Simulation summary

Formula & Case & Functional & Remark & Result \\
\hline
NH$_{3}$* → NH$_{2}$* + H* on Mo(110) precovered with 4.5 N(CH$_{3}$)$_{2}$/nm² & 1.12 nm² surface supercell & r2SCAN+rVV10//rev-vdW-DF2 & not checked against measurements; the layer rearranges into a higher form than its reference, and a lower one may exist & reaction energy (each species adsorbed separately) -1.17 eV \\
(101)-oriented alpha-cristobalite SiO$_{2}$ with a silanol number of 4.9 OH/nm2 (all single silanols) & reaction O-SiH2(NEt2)* + H → O-SiH2(NEtCHMe)* + H2 (hydrogen abstraction by a radical; following O-H* + SiH2(NEt2)2 → O-SiH2(NEt2)* + HNEt2; the grafted Si is bonded to one O of the surface), 1.63 nm² surface cell & rev-vdW-DF2//r2SCAN+rVV10 & not checked against measurements & reaction energy (from the separated reactants to the separated products) -0.58 eV; reaction energy (from the separated reactants to the adsorbed products, before desorption) -0.64 eV; desorption energy of the gaseous product 0.05 eV \\
the reaction COH* → OH* + C* on Ir(211) & - & RPBE//rev-vdW-DF2 & not checked against measurements & reaction energy (each species adsorbed separately) 0.10 eV \\
dissociation of adsorbed CHCO into adsorbed CHC and O on Ru(10-11) & - & RPBE//rev-vdW-DF2 & not checked against measurements & reaction energy (each species adsorbed separately) -0.93 eV \\
bare (100) face of TiN & reaction MoF6 → MoF6* (between the inhibitors) at a full inhibitor layer of bis(dimethylamino)dimethylsilane (bound by SiMe2(NMe2)2 → SiC4H12N* + C2H6N*; 1.1 per nm²), less one molecule per cell,, 1.78 nm² surface unit cell & optB88-vdW//r2SCAN+rVV10 & not checked against measurements & reaction energy (from the separated reactants to the adsorbed products) -4.77 eV \\
reaction Mo(OH)* + H* → Mo* + H2O* on Si-terminated hexagonal MoSi2(10-11) & - & rev-vdW-DF2 & this method puts whole depositions too far uphill & reaction energy (each species adsorbed separately) 1.53 eV \\